scalar-relativistic r²SCAN run on isolated neutral Fe–Re atom pair, energetically lowest electronic state obtained finished: energy of the HOMO with the atoms 1.3 Å apart = -3.82 eV, energy of the HOMO with the atoms 1.4 Å apart = -3.88 eV, energy of the HOMO with the atoms 1.5 Å apart = -3.96 eV, energy of the HOMO with the atoms 1.6 Å apart = -4.03 eV, energy of the HOMO with the atoms 1.8 Å apart = -4.16 eV, energy of the HOMO with the atoms 2 Å apart = -4.67 eV
scalar-relativistic r²SCAN run on isolated neutral Ne–Zn atom pair, energetically lowest electronic state obtained finished: energy of the HOMO with the atoms 0.45 Å apart = -3.81 eV, energy of the HOMO with the atoms 0.5 Å apart = -3.51 eV, energy of the HOMO with the atoms 0.6 Å apart = -3.54 eV, energy of the HOMO with the atoms 0.7 Å apart = -3.25 eV, energy of the HOMO with the atoms 0.8 Å apart = -2.94 eV, energy of the HOMO with the atoms 0.9 Å apart = -3.14 eV